1. tetragonal Mg2CuAl(110) surface (space group P4mm), 8.5 Å film: DFT-PBEsol DOS near E_F (about ±0.2 eV) 0.438 states/eV per atom
2. tetragonal NiCu2Al3(110) surface (space group P4/mmm), 10.4 Å film: HSE03 (remark: doubtful) DOS near E_F (about ±0.2 eV) 0.245 states/eV per atom